Calculated properties

1. monoclinic Y2ScAlO6 (space group P2_1/c), free holes: r2SCAN + spin-orbit coupling thermopower at 900 K for a doping level of 1e+18 cm⁻³ 832 μV K⁻¹, thermopower at 900 K for a doping level of 1e+19 cm⁻³ 634 μV K⁻¹, thermopower at 900 K for a doping level of 1e+20 cm⁻³ 437 μV K⁻¹, thermopower at 900 K for a doping level of 1e+21 cm⁻³ 247 μV K⁻¹
2. trigonal BaMnP2S8 (space group P-3), 600 K: DFT-r2SCAN force from third-order IFCs as % of that from second-order IFCs at classical thermal displacements 26, 4ph percentage of the scattering rate of heat-carrying modes 17, wave-like tunneling share of κL in percent 38